Calculated properties

[r2SCAN+rVV10//rev-vdW-DF2] the reaction cyclo[C(CC)CHCH(O)CHCHCH]* → cyclo[C(CC)CCH(O)CHCHCH]* + H* on Mo(111) (remark: the same calculation in rev-vdW-DF2 missed its lab check): activation energy (Ea) relative to the adsorbed reactant state = 0.75 eV
[r2SCAN+rVV10//rev-vdW-DF2] the reaction SiF4* → SiF3* + F* on Ru(0001) (remark: the same calculation in rev-vdW-DF2 missed its lab check; DFT didn't follow the whole path): activation energy (Ea) relative to the adsorbed reactant state = 0.53 eV, apparent activation barrier, referenced to the gas-phase reactant = 0.19 eV